Calculated properties

A Na atom occupying an Al lattice site in Al1 Sb1 (BTE-RTA, T = 300 K, q = -2, n_def = 1e20 cm⁻³, carrier-phonon scattering not included) was studied in PBEsol (partly with r2SCAN force constants) + T-matrix and Boltzmann transport (remark: the same calculation in r2SCAN missed its lab check on dopants that give free carriers; the defect's scattering is probably a little low; rough, as an atom is too loosely held to be harmonic), where its frequency below which phonons contribute 50% of κL equals 1.5 THz and its phonon MFP Λ at κ_cum/κL = 50% equals 94 nm.
Within LAK on r2SCAN geometries, a Ga atom (bonded to 6 O; 3.79 Å from the defect) at an O vacancy (charge +2; the missing O was bonded to 3 In and 1 Ga; nearest metals In at 2.4 Å, In at 2.5 Å, In at 2.5 Å, Ga at 2.5 Å and Ga at 3.2 Å) in amorphous In-Ga-Zn oxide (In:Ga:Zn = 1:4:1) (remark: such values missed their lab check; a learned potential made the glass; includes a lasting rearrangement of the glass) is found to have a ⁷¹Ga C_Q of -6.5 MHz.
The reaction Si-O + HCl → Si-Cl + H-O of one molecule with one Si-O bond in amorphous phase of MgSiO3 (one 1.63 Å bond selected for a low-lying TS, attacked Si [4 O], leaving O [1 Si, 2 Mg], angles 113°, 127° to the bond, product) was studied in r2SCAN+rVV10 (remark: a learned potential made the glass; other bonds change too; the molecule falls apart with no barrier; the attacked bond doesn't fully break), where its Si···O separation of the attacked centre and the leaving atom equals 1.74 Å, its Si···Cl separation of the attacked centre and the guest molecule's Cl equals 2.66 Å, its Cl–H distance (Cl from the molecule, H the transferred atom) equals 2.31 Å and its distance d(O–H) between the leaving and transferred atoms equals 0.98 Å.
Within HSE06 ΔSCF on r2SCAN+rVV10 geometries, a C atom (in C5HF6O2; bonded to H and 2 C) of reacted hexafluoroacetylacetone (enol) (split into C5HF6O2 (on In) and H (on O)) on In2O3(111) (bixbyite, fluorinated, bridging F at 3.4 nm⁻²) (adsorbed at a surface density of 0.56 × 10¹⁴ per cm²) (remark: not checked against measurements; other products may be lower) is found to have a shift in carbon 1s binding energy from that of carbon bonded to hydrogen and 2 carbon atoms in hexafluoroacetylacetone vapour of -1.36 eV.